r2SCAN meta-GGA gives Ca2Sc2Si2O (I4/mmm) a mean vibrational frequency of 233 1/cm, an equivalent Debye temperature for the first phonon frequency moment of 447 K, a width of the widest forbidden frequency range between phonon bands of 28 1/cm, a zero-point vibrational energy (ZPVE) of 43.4 meV/atom and a specific heat at constant volume at 298 K of 0.641 J/g·K.
r2SCAN meta-GGA gives CsNp(PO4)2 (P-3) an average Cs vibrational frequency ωav of 50 1/cm, an average Np vibrational frequency ωav of 140 1/cm, an average P vibrational frequency ωav of 616 1/cm and an average O vibrational frequency ωav of 463 1/cm.
r2SCAN meta-GGA predicts that CeMgNi4 (F-43m) has an average Ce vibrational frequency ωav of 114 1/cm, an average Mg vibrational frequency ωav of 235 1/cm and an average Ni vibrational frequency ωav of 176 1/cm.
r2SCAN meta-GGA gives CaB5O7F3 (Cmc21) an average Ca vibrational frequency ωav of 197 1/cm, an average B vibrational frequency ωav of 902 1/cm, an average O vibrational frequency ωav of 605 1/cm and an average F vibrational frequency ωav of 353 1/cm.
r2SCAN meta-GGA predicts that LiInSi2O6 clinopyroxene has an average Li vibrational frequency ωav of 361 1/cm, an average In vibrational frequency ωav of 178 1/cm, an average Si vibrational frequency ωav of 590 1/cm and an average O vibrational frequency ωav of 509 1/cm.
r²SCAN+rVV10 predicts that Rb2CuBr2Cl2 (Cmce) has an average Rb vibrational frequency ωav of 73 1/cm, an average Cu vibrational frequency ωav of 144 1/cm, an average Br vibrational frequency ωav of 87 1/cm and an average Cl vibrational frequency ωav of 165 1/cm.
r2SCAN meta-GGA predicts that ScWN3 (R3c) has an average Sc vibrational frequency ωav of 240 1/cm, an average W vibrational frequency ωav of 172 1/cm and an average N vibrational frequency ωav of 520 1/cm.
r2SCAN meta-GGA predicts that NaEr(PO4)F (C2/m) has an average Na vibrational frequency ωav of 155 1/cm, an average Er vibrational frequency ωav of 145 1/cm, an average P vibrational frequency ωav of 660 1/cm, an average O vibrational frequency ωav of 504 1/cm and an average F vibrational frequency ωav of 291 1/cm.